Computed values

[r2SCAN] Mg4Hf3ZrRh4Ga4 (space group P-43m) (remark: doubtful: the k-mesh, or the interpolation on it, may be too coarse): R(589 nm) = 40.48 %, RI at 589 nm = 2.833, optical extinction coefficient at a wavelength of 589 nm = 2.085
[r2SCAN] Ca2AgCu3P4 (space group P-4m2), substitutional Sb on the P site (Sb_P) (site 3 of 3), 25% Sb: R(589 nm) = 31.81 %, RI at 193 nm = 1.409, optical extinction coefficient at a wavelength of 193 nm = 1.908
[r2SCAN] Sc4Ni3PtCu4Sn4 (space group P-43m): R(589 nm) = 52.40 %, optical extinction coefficient at a wavelength of 589 nm = 3.023, RI at 193 nm = 1.471, optical extinction coefficient at a wavelength of 193 nm = 2.357
[LAK] Ag4TeSe2S3 (space group C2/m): R(589 nm) = 30.09 %, RI at 589 nm = 2.793, optical extinction coefficient at a wavelength of 589 nm = 1.262, RI at 193 nm = 1.223, optical extinction coefficient at a wavelength of 193 nm = 1.519
[PBEsol] SiO2 (space group Ibam), substitutional Cd on the Si site (Cd_Si) (site 2 of 2), 8.33% Cd: R(589 nm) = 2.599 %, RI at 589 nm = 1.363, optical extinction coefficient at a wavelength of 589 nm = 0.118, RI at 193 nm = 1.730, optical extinction coefficient at a wavelength of 193 nm = 0.070
[SCAN] BN (space group F-43m), substitutional F on the N site (F_N), 1 in 16: R(589 nm) = 25.75 %, RI at 589 nm = 1.057, optical extinction coefficient at a wavelength of 589 nm = 1.210, RI at 193 nm = 2.199, optical extinction coefficient at a wavelength of 193 nm = 0.057
[PBEsol] TiNb2Ge2 (space group P4/mbm): R(589 nm) = 51.21 %, RI at 589 nm = 3.209, RI at 193 nm = 2.016, optical extinction coefficient at a wavelength of 193 nm = 2.651
[r2SCAN] PtAg3 (space group Pm-3m): R(589 nm) = 62.02 %, RI at 589 nm = 1.778, optical extinction coefficient at a wavelength of 589 nm = 3.318, RI at 193 nm = 1.176, optical extinction coefficient at a wavelength of 193 nm = 1.331